(101) surface of α-cristobalite SiO2 with a single-silanol density of 4.9 nm⁻², etch step (*O)3SiF + HF(g) → (*O)2SiF2 + *OH (HF breaking the Si-O back bond; biaxially strained by +2%), periodic slab with a lateral area of 1.70 nm² by r2SCAN+rVV10 (remark: not checked against measurements) -> adsorption energy ΔE_ads of the unreacted species (more negative = more strongly bound) -0.75 eV, energy change on forming the product from the separated reactants -0.20 eV, energy of reaction from isolated reactants to product at the most favorable site sampled -0.45 eV
(2×1) dimer reconstruction of silicon (100) bearing one chemisorbed hydrogen atom on each dimer atom, reaction Si-H* + W(NtBu)2(NMe2)2 → Si-NMe2* + WH(NtBu)2(NMe2) (ligand's swap with surface hydrogen), periodic cell with a 1.18 nm² cross section by rev-vdW-DF2//r2SCAN+rVV10 (remark: not checked against measurements) -> binding energy of the reactant to the surface (negative if bound) -0.75 eV, reaction energy with reactants and products at infinite separation 0.12 eV, reaction energy from isolated reactants to adsorbed products (before desorption) -0.49 eV, energy of desorption of the volatile reaction product 0.60 eV
Ge(110), with one H on each top Ge atom, etch step (*Ge)(*GeH)2Ge• + BCl3(g) → (*Ge)(*GeH)2GeCl + BCl2(g) (the dangling bond taking Cl from BCl3), 1.36 nm² cell by RPBE//r2SCAN+rVV10 (remark: not checked against measurements) -> adsorption energy ΔE_ads of the unreacted species (more negative = more strongly bound) 0.20 eV, ΔE_rxn with reactants and products at infinite separation 1.51 eV